Calculated properties

Task: estimate the r²SCAN result for a (011) slab of AsPSiZn (I212121) (outermost layer a half-occupied layer of As, subsurface Zn).
Answer: outward shift δz of outer As atoms with respect to mid-slab -0.23 angstrom